{"formula": "(101)-oriented alpha-cristobalite SiO2 with a silanol number of 4.9 OH/nm2 (all single silanols)", "case": "reaction Al-O-H* + LaCp3 → Al-O-La(C5H5)2* + CpH (next cycle's ligand exchange; following O-H* + AlMe3 → O-AlMe2* + CH4 and then O-AlMe2* + H2O → O-AlMe(OH)* + CH4 and then O-AlMe(OH)* + H2O → O-Al(OH)2* + CH4; the grafted Al is bonded to one O and one OH of the surface), periodic cell with a 1.63 nm² cross section", "xc": "r2SCAN+rVV10", "remark": "the reference surface relaxed to a lower form; the starting fragment isn't quite the equation's", "La–O interatomic distance for the new bond in the product structure [angstrom]": 2.52}